Calculated properties

crystal; space group; system; measured; functional; result
CoMoCl5; C2/m; -; -; PBE; "maximum local moment m_max 2.28 Bohr magnetons; net magnetization 0.00 T; magnetic energy difference ΔE = E_other − EFM (lowest-energy other order) -55 meV per magnetic atom"
SrAlGeH; P-3m1; -; -; r2SCANh; total magnetic moment per atom 0.0 μB/atom
K4Mn3FeTe8; C2; -; -; r2SCAN; "maximum local moment m_max 4.08 Bohr magnetons; net magnetization 0.15 T; absolute value of the spin polarization at EF 93 %; magnetic energy difference ΔE = E_other − EFM (lowest-energy other order) -21 meV per magnetic atom"
Lu3O4F; C2/c; -; -; HSE06; calculated min. direct gap 3.89 eV
La3VO5(OH)3; P2_1/m; -; -; r2SCAN+U+rVV10; ΔHf -2.8 eV/atom
NaAgPb2; Cmcm; -; -; r2SCAN; total magnetic moment per atom 0.0 μB/atom
CoFeF6; P2_1/c; -; -; HSE06; cell volume per atom 13 Å³/atom
NiMn2Cr2Se6; C2/m; -; -; r2SCAN; total magnetic moment per atom 1.3 μB/atom
LaCrO4Cl; C2/m; -; -; r2SCAN; ΔHf -2.6 eV/atom
LiTa2O5(OH); P1; -; -; r2SCAN+rVV10; total magnetic moment per atom 0.0 μB/atom
K3Nb3Si2O13; P-62m; -; -; r2SCAN+rVV10; total magnetic moment per atom 0.0 μB/atom
NaSr2ReO6; P2_1/c; -; -; G₀W₀@r2SCAN; "smallest vertical quasi-particle gap at the G₀W₀ level with an r²SCAN reference 4.31 eV; offset of the smallest direct gap above the band gap in G0W0 starting from r2SCAN 0.09 eV"
Cu2NiF6; P2_1/c; -; -; r2SCANh; calculated band gap 2.9 eV
Mn4FeCr3F20; P-1; -; -; r2SCAN+U; ΔHf -2.9 eV/atom
CaMgPt; Pnma; -; -; r2SCAN; cell volume per atom 22 Å³/atom
KLiMn2O4; C2/m; -; -; r2SCAN+U+rVV10; cell volume per atom 11 Å³/atom
K2TiO3; Cmcm; -; -; r2SCAN+rVV10; cell volume per atom 16 Å³/atom
Cu3Au2O6; C2; -; -; r2SCAN; compression modulus 103 GPa
KBaNbO4; C2/m; compare: mixture; -; LDA against the same mixture; formation energy with respect to competing phases (LDA) 61 meV per atom
cubic BaFeO3; -; -; BaFeO3 (perovskite type): density = 6.303 g/cm³ (X-ray cell volume); r2SCAN; "theoretical density 6.55 g/cc; decomposition energy (negative if stable) 67 meV per atom; E_coh 5.24 eV/atom; N(EF) 0.11 per eV per atom"
K3(CO3)F; R-3c; -; -; r2SCAN; r2SCAN electronic dielectric constant 2.20
NbBe3; R-3m; -; -; PBE; total magnetic moment per atom 0.0 μB/atom
ScF3; Pm-3m; compare: structure; -; PBEsol against the same structure; PBEsol total energy minus that of the lower structure in the attempt's report -62 meV per atom
Mg2OsH4; Cmcm; -; -; r2SCANh; cell volume per atom 10 Å³/atom
Hf9Se; P-6m2; compare: mixture; -; LDA against the same mixture; formation energy with respect to competing phases (LDA) 41 meV per atom
La2SeS2; Pnma; -; -; HSE06; calculated band gap 1.3 eV
ZnRu2O4; Fd-3m; -; -; r2SCAN; "theoretical density 7.14 g/cc; decomposition energy (negative if stable) 113 meV per atom; E_coh 4.75 eV/atom; N(EF) 0.27 per eV per atom"
Fe2RuH6; I4/mmm; -; -; r2SCAN; "theoretical density 5.69 g/cc; E_coh 3.14 eV/atom"
NaRuO2; P-1; spin polarization neglected; -; r2SCAN+rVV10; ΔHf -1.4 eV/atom
Pb3WO6; C2; -; -; r2SCAN; cell volume per atom 16 Å³/atom
Li2UPd2; I4/mmm; -; -; r2SCAN; total magnetic moment per atom 0.0 μB/atom
CsTl4I5; P4/mmm; -; -; rev-vdW-DF2; cell volume per atom 39 Å³/atom